First-principles data

With PBE+D3(BJ), we obtain for HfVPtSe6 [P3m1] (-1% biaxial strain in the (11-20) plane) a net spin moment of 0.14 μB/atom.
With LAK, we obtain for NaInB2C2 [P-3m1] (at 1.5 GPa) a DOS near E_F (about ±0.2 eV) of 0.173 states/eV per atom.